## zinc-blende GeSi [F-43m], interstitial O, ordered model, neutral
PBEsol (partly with r²SCAN force constants) + T-matrix results
remark: not checked against measurements; from a small supercell, whose images affect the defect strongly; the real, disordered material conducts heat much less well; rough, as an atom is too loosely held to be harmonic
ν_res for phonon scattering: 0.85 THz